{"compound": "Ga6Al5InAs3Sb9", "space_group": "Cm", "method": "r²SCAN", "conduction-band effective mass [m₀]": 0.09}
{"compound": "Cs2LiVO4", "space_group": "Cmc21", "method": "PBE", "conduction-band effective mass [m₀]": 3.68}
{"compound": "ZnAlGaSe4", "space_group": "I-4", "method": "r²SCAN", "conduction-band effective mass [m₀]": 0.20}
{"compound": "Cd4ZnSe3S2", "space_group": "Cm", "method": "PBEsol", "conduction-band effective mass [m₀]": 0.08}
{"compound": "rhombohedral WSSe", "space_group": "No. 160", "system": "two-dimensional (2D) nanosheet, 3 layers", "method": "RPBE", "remark": "doubtful", "conduction-band effective mass [m₀]": 0.66}
{"compound": "TaNb3As4O20", "space_group": "Pm", "method": "PBE", "remark": "doubtful", "conduction-band effective mass [m₀]": 0.86}
{"compound": "monoclinic Mg₂CdZn₃O₆", "space_group": "No. 5", "method": "PBE", "conduction-band effective mass [m₀]": 0.21}
{"compound": "orthorhombic Cd₃ZnS₂Te₂", "space_group": "No. 35", "method": "PBE+D4", "conduction-band effective mass [m₀]": 0.08}
{"compound": "HfZrGeTiO8", "space_group": "P2", "method": "r²SCAN", "remark": "doubtful", "conduction-band effective mass [m₀]": 1.36}
{"compound": "rhombohedral Hf₃S₅Se", "space_group": "No. 146", "system": "two-dimensional (2D) nanosheet, 2 layers", "method": "r²SCAN", "conduction-band effective mass [m₀]": 0.45}
{"compound": "trigonal In₃Al₃P₃SbAs₂", "space_group": "No. 157", "method": "LDA", "conduction-band effective mass [m₀]": 0.11}
{"compound": "SnGeBi4Te8", "space_group": "C2/m", "system": "sheet, 2 layers", "method": "rev-vdW-DF2", "conduction-band effective mass [m₀]": 0.10}
{"compound": "Na4BrF3", "space_group": "Pm-3m", "method": "r²SCAN", "conduction-band effective mass [m₀]": 0.49}
{"compound": "BiSbTe3", "space_group": "R3m", "system": "sheet, 2 layers", "method": "PBE+D3(BJ)", "conduction-band effective mass [m₀]": 0.09}
{"compound": "MoO2Br2", "space_group": "Cc", "method": "rev-vdW-DF2", "remark": "doubtful", "conduction-band effective mass [m₀]": 0.99}
{"compound": "K3LiNb4O12", "space_group": "R3m", "method": "LDA", "conduction-band effective mass [m₀]": 0.74}